DFT results

amorphous In-Ga-Zn oxide (In:Ga:Zn = 1:1:2), H atom (neighbours Zn at 1.61 Å (which has 3 O), Zn at 2.21 Å (4 O), In at 2.34 Å (6 O); nearest O at 2.34 and 2.52 Å) at an O vacancy with one H 4.3 Å away (charge 0; as H on metal; the missing O was bonded to 2 In and 2 Zn; the metals nearest to the vacant site are Zn at 1.9 Å, In at 2.1 Å, Zn at 2.2 Å, Zn at 2.6 Å and Zn at 3.2 Å) by DFT (r2SCAN) (remark: not checked against measurements; a learned potential made the glass; it may ionize in a larger cell; this form is never the stable one in HSE06) -> isotropic ¹H hyperfine coupling 34.4 MHz, principal ¹H hyperfine value (smallest in size) 33.6 MHz, principal ¹H hyperfine value (middle in size) 33.8 MHz, principal ¹H hyperfine value (largest in size) 35.9 MHz